DFT (LDA) gives tetragonal Fe2WCSn (P4/mmm) (-2% biaxial strain in the (001) plane) (remark: doubtful) a MAE (positive for easy axis) of -0.057 meV atom⁻¹, a MAE per unit volume (positive for easy-axis anisotropy) of -0.774 MJ/m³, an orbital magnetic moment of the most magnetic element of 0.049 μ_B, an E_strain of 12.38 meV atom⁻¹ and an average of the two in-plane principal stresses (tension taken as positive) of -8.661 GPa.
DFT (LDA) predicts that orthorhombic VMnIrNi (Pmmm) (remark: doubtful) has a MAE (positive for easy axis) of -0.042 meV atom⁻¹ and a MAE per unit volume (positive for easy-axis anisotropy) of -0.577 MJ/m³.
DFT-PBEsol predicts that CoNi3Se4 (P-43m) (-1% biaxial strain in the (110) plane) (remark: doubtful: differences from other cells or methods may come from unequal k-meshes, smearings or other settings) has a MAE (positive for easy axis) of 0.000 meV atom⁻¹ and a MAE per unit volume (positive for easy-axis anisotropy) of 0.002 MJ/m³.
DFT-PBEsol gives Fe3SnCd2 (P4/mmm) (on the lattice of Fe3GaCd2) (remark: doubtful) a MAE (positive for easy axis) of -0.097 meV atom⁻¹ and a MAE per unit volume (positive for easy-axis anisotropy) of -1.095 MJ/m³.
DFT (LDA) predicts that CrMnGe (P63/mmc) (remark: doubtful) has a MAE (positive for easy axis) of 0.000 meV atom⁻¹, a MAE per unit volume (positive for easy-axis anisotropy) of 0.004 MJ/m³ and an orbital magnetic moment of the most magnetic element of 0.014 μ_B.
DFT-PBEsol gives CoPt (P-3m1) (-0.5% biaxial strain in the (0001) plane) (remark: doubtful) a MAE (positive for easy axis) of 0.122 meV atom⁻¹ and a MAE per unit volume (positive for easy-axis anisotropy) of 1.505 MJ/m³. Experimentally, unstrained CoPt (L1_0) has a magnetic anisotropy constant of 4.9 MJ/m³ (298 K, uniaxial constant Ku).
DFT-PBEsol gives orthorhombic CoNi (Pmma) (at 20 GPa) (remark: doubtful) a MAE (positive for easy axis) of 0.000 meV atom⁻¹ and a MAE per unit volume (positive for easy-axis anisotropy) of 0.000 MJ/m³. When Co0.5Ni0.5 (alloy, Fm-3m) at ambient pressure is measured, the magnetic anisotropy constant is -0.0108 MJ/m³ (293 K, K1; composition in %).
DFT-PBEsol predicts that tetragonal MnFe2PtNi4 (P4/mmm) (remark: doubtful) has a MAE (positive for easy axis) of -0.399 meV atom⁻¹ and a MAE per unit volume (positive for easy-axis anisotropy) of -5.578 MJ/m³.
DFT-PBEsol gives CoAg2Cu2 (I4/mmm) (+2% biaxial strain in the (001) plane) (remark: doubtful) a MAE (positive for easy axis) of 0.020 meV atom⁻¹ and a MAE per unit volume (positive for easy-axis anisotropy) of 0.234 MJ/m³.
DFT-PBEsol gives tetragonal MnFe2In3 (P4/mmm) (remark: not the ground state; doubtful) a MAE (positive for easy axis) of -0.170 meV atom⁻¹ and a MAE per unit volume (positive for easy-axis anisotropy) of -1.701 MJ/m³.
DFT-PBEsol predicts that tetragonal FePt6In (P4/mmm) (remark: doubtful) has a MAE (positive for easy axis) of -0.125 meV atom⁻¹ and a MAE per unit volume (positive for easy-axis anisotropy) of -1.320 MJ/m³.
DFT (LDA) predicts that tetragonal Fe4IrMnSi2 (P-4m2) (remark: doubtful) has a MAE (positive for easy axis) of -0.076 meV atom⁻¹ and a MAE per unit volume (positive for easy-axis anisotropy) of -1.116 MJ/m³.